Calculated properties

Compound, Space group, Case, Method, Computed band-gap energy [eV]
triclinic ZnLuGaSeTe₃, P1, -, HSE12, 1.8
hexagonal lithium arsenide(0001) surface, P6₃/mmc, t_film = 11.7 Å, GW (G0W0@r2SCAN), 2.3